DFT results

We ran r2SCAN+rVV10//rev-vdW-DF2 on the loss of one H atom from adsorbed C2H5 to the Mo(110) surface, leaving CH3CH* and H* (remark: the same calculation in rev-vdW-DF2 missed its lab check) and found that its activation energy (E_a) relative to the adsorbed reactant state is 0.63 eV.
When the H-elimination step cyclo[C(CH3)CH2CH2CH2CH]* → cyclo[C(CH3)CH2CH2CHCH]* + H* on an Ir(111) slab is calculated with RPBE//rev-vdW-DF2 (remark: the reactant is unbound in this method, so this means little), the activation energy (E_a) relative to the adsorbed reactant state is 0.55 eV.
When the elementary step SiHOC(CH3)(CHC(CH3)(O))(ads) → acac(ads) + SiH(ads) on the Ru(10-15) surface (acac: acetylacetonate) is calculated with rev-vdW-DF2 (remark: this method missed its lab check; a bond is so stretched that an adsorbate may be little more than its pieces; the saddle has no imaginary mode on a rigid slab; a lower path, on which other bonds change too, may exist; the barrier may be far too high, as the path may not begin at the reactant's lowest pose; the saddle is mainly another motion than the bond's breaking), the activation energy (E_a) relative to the adsorbed reactant state is 1.28 eV.
We ran RPBE//rev-vdW-DF2 on CHCCH* → CHC* + CH* on N/Ti-terminated TiN(100) and found that its activation energy (E_a) relative to the adsorbed reactant state is 2.11 eV.
When AlH2Br* → AlHBr* + H* on Al/Sc-terminated Al3Sc(111) is calculated with optB88-vdW//rev-vdW-DF2 (remark: the same calculation in rev-vdW-DF2 missed its lab check), the activation energy (E_a) relative to the adsorbed reactant state is 0.04 eV and the TS energy vs. gas-phase reactant is -1.71 eV.
When CH3CCHCCH2* → CH2CCHCCH2* + H* on Ni/Si-terminated NiSi(111) is calculated with optB88-vdW//rev-vdW-DF2 (remark: the same calculation in rev-vdW-DF2 missed its lab check), the activation energy (E_a) relative to the adsorbed reactant state is 1.07 eV.
When dissociation of adsorbed SiCl3N(CH3)2 into SiCl2N(CH3)2* and Cl* on Si-terminated Mo3Si(110) is calculated with RPBE//rev-vdW-DF2 (remark: an adsorbed state has a lower form, perhaps behind a barrier; the reactant is unbound in this method, so this means little), the activation energy (E_a) relative to the adsorbed reactant state is 0.66 eV.
We ran r2SCAN+rVV10//rev-vdW-DF2 on H abstraction from adsorbed SiHOC(CF3)(CHC(CF3)(O)), giving SiOC(CF3)(CHC(CF3)(O))* + H*, on Rh(111) (remark: the same calculation in rev-vdW-DF2 missed its lab check; the slab's lower magnetic state isn't used) and found that its activation energy (E_a) relative to the adsorbed reactant state is 0.09 eV.
We ran rev-vdW-DF2 on the surface reaction cyclo[C(CH3)(SiI3)CHCHCHCH](ads) → MeCp(ads) + SiI3(ads) on PtSi(011) with Si termination (b < a < c setting) (remark: this method missed its lab check) and found that its activation energy (E_a) relative to the adsorbed reactant state is 1.07 eV and its TS energy vs. gas-phase reactant is -0.82 eV.
When the loss of one H atom from adsorbed CNH2 to the Co(0001) surface, leaving CNH* and H* is calculated with r2SCAN+rVV10//rev-vdW-DF2 (remark: the same calculation in rev-vdW-DF2 missed its lab check), the activation energy (E_a) relative to the adsorbed reactant state is 1.20 eV.
When the reaction (EtCp)* → cyclo[C(CHCH3)CHCHCHCH]* + H* on Al-terminated RuAl(100) is calculated with r2SCAN+rVV10//rev-vdW-DF2 (remark: the same calculation in rev-vdW-DF2 missed its lab check), the activation energy (E_a) relative to the adsorbed reactant state is 1.04 eV.
We ran optB88-vdW//rev-vdW-DF2 on the elementary step (CH3)3CN* + * → CH3C(CH3)CH3* + N* on tetragonal WSi2(112) with Si termination (remark: the same calculation in rev-vdW-DF2 missed its lab check; the saddle is mainly another motion than the bond's breaking) and found that its activation energy (E_a) relative to the adsorbed reactant state is 1.38 eV.
When NbI* → Nb* + I* on Si-terminated NbSi2(10-12) is calculated with r2SCAN+rVV10//rev-vdW-DF2 (remark: the same calculation in rev-vdW-DF2 missed its lab check), the activation energy (E_a) relative to the adsorbed reactant state is 0.81 eV.
When the loss of one O atom from adsorbed WO2I to the W(110) surface, leaving WOI* and O* is calculated with RPBE//rev-vdW-DF2 (remark: the saddle has no imaginary mode on a rigid slab), the activation energy (E_a) relative to the adsorbed reactant state is 0.44 eV.
We ran optB88-vdW//rev-vdW-DF2 on the reaction CH2NCH2CH2N* → CHNCH2CH2N* + H* on Al/Ni-terminated NiAl(110) (remark: the same calculation in rev-vdW-DF2 missed its lab check) and found that its activation energy (E_a) relative to the adsorbed reactant state is 0.86 eV.
When the reaction Ti(CH3NCH2)* → Ti* + CH3NCH2* on Al-terminated γ-TiAl(110) is calculated with RPBE//rev-vdW-DF2 (remark: the surface itself rearranges; a much lower path may exist), the activation energy (E_a) relative to the adsorbed reactant state is 1.87 eV.
When the surface reaction CH3CC(a) → CH2CC(a) + H(a) on the N termination of ε-TaN(10-11) is calculated with r2SCAN+rVV10//rev-vdW-DF2 (remark: the same calculation in rev-vdW-DF2 missed its lab check), the activation energy (E_a) relative to the adsorbed reactant state is 0.61 eV.
We ran RPBE//rev-vdW-DF2 on the reaction Ta(CH3)Cl4* → TaCl4* + CH3* on Al-terminated Al3Ta(110) and found that its activation energy (E_a) relative to the adsorbed reactant state is 0.63 eV.
When the reaction CH2OH* → CH2* + OH* on Si/Ti-terminated C54-TiSi2(131) (axes a < b < c) is calculated with RPBE//rev-vdW-DF2, the activation energy (E_a) relative to the adsorbed reactant state is 0.42 eV.
When the reaction Ni(CH2CHCH2)(CH2CCH2)* → Ni(CH2CHCH2)* + CH2CCH2* on Ni-terminated δ-Ni2Si(100) (axes b < a < c) is calculated with optB88-vdW//rev-vdW-DF2 (remark: the same calculation in rev-vdW-DF2 missed its lab check), the activation energy (E_a) relative to the adsorbed reactant state is 0.55 eV.